Simulation summary

1. Mo2Si3As3SeS3 in P-6, hexagonal: r2SCAN+D4 ΔH_f -0.51 eV per atom
2. Zn(NO2)F3 in P63/m: HSE06+D3 calculated E_g 4.91 eV
3. YSbTe4 in P4/nmm, tetragonal: optB86b-vdW volume per atom 29.7 Å³ per atom
4. RbO2 in I4/mmm, tetragonal: r2SCAN+rVV10 ΔH_f -0.97 eV per atom [observed: RbO2 (CaC2 type, I4/mmm): formation enthalpy -288 kJ/mol]
5. NaIrSe2 in Fd-3m, cubic: r2SCAN+rVV10 bulk modulus 81 GPa
6. Rh8ZnGeSi2 in Pm, monoclinic, spin-orbit: if heavy: r²SCAN minimum over directions of the phonon-limited resistivity ρ at 300 K (r2SCAN, with SOC correction if any) 50.19 uOhm cm, maximum-to-minimum directional resistivity ratio from r2SCAN with any spin-orbit coupling correction 1.30, Ziman resistivity ρ_e-ph at T = 77 K (r²SCAN plus SOC correction, if any) 8.63 uOhm cm, (1/ρ)(dρ/dT) of the phonon-limited resistivity at 300 K in r2SCAN with any SOC correction 0.364 % per K, Drude relaxation time at 300 K (r2SCAN, with any spin-orbit correction) 11.5 fs, r²SCAN intraband plasma frequency with spin-orbit coupling correction, if any 2.75 eV
7. CrWO4 in Cmmm, orthorhombic: r2SCAN+U, from the elastic constants polycrystalline longitudinal sound velocity 7.27 km s⁻¹, v_t (polycrystal) 4.00 km s⁻¹, Debye characteristic temperature from elastic data 590 K
8. CuZn2AlSe4 in I-42m, tetragonal: r²SCAN r2SCAN-calculated ε_inf 6.71